Calculated properties

HSEsol gives a 2D sheet of Pt₂S₃Se₃Sn (remark: doubtful) an electron affinity of 5.37 eV.
SevenNet-0 (machine-learned potential) gives GeIn₂O₇Si (space group Cm, No. 8) (biaxial ε∥ = +0.8%, (100) plane) an energy relative to the unstrained cell of 0.945 meV/atom and a mean in-plane stress, positive in tension of 1.458 GPa.
MACE-MPA-0 (machine-learned potential) predicts that CMo₃N₅Ti₃ (space group P3m1, No. 156) has a lowest optical phonon at the zone centre (negative if imaginary) of -102.2 cm⁻¹.
GLLB-SC gives cubic GeMg₂ a computed smallest direct gap of 1.685 eV. As measured, it has a smallest direct gap of 1.64 eV (antifluorite, E0 transition at k = 0, tentative assignment, electroreflectance).
DFT-PBE predicts that C₃Si₂Ta₃Zr₂ (space group R3m, No. 160) (fixed Ta₃Ti₂C₃Si₂ cell) has a density of states within about 0.2 eV of the Fermi level of 0.501 states/eV per atom.
DFT-PBE gives Al₂GaInN₄ (space group Pm, No. 6) (shear strain of +1.5% between the [001] and [010] directions) a mean distance to the nearest neighbour of 1.936 Å, a shortest distance from Al to its first shell of neighbours of 1.854 Å and a longest distance from Al to its first shell of neighbours of 1.965 Å.
optB86b-vdW gives alpha-FeNaO₂ (space group R3̄m, No. 166) (remark: not the ground state) a density of states at the Fermi level of 0.809 states/eV per atom, a mean Fermi velocity of 1.185 10⁵ m/s, a spin polarisation near the Fermi level of 9.31 % and a largest spin moment on one atom of 3.850 μB. As measured, FeNaO2 (β, Pna21) has an ordered moment of 4.2 μB (for Fe, 290 K).
DFT-r2SCAN gives WC-type NNb (at 6 gigapascals) a change in volume of -1.744 %.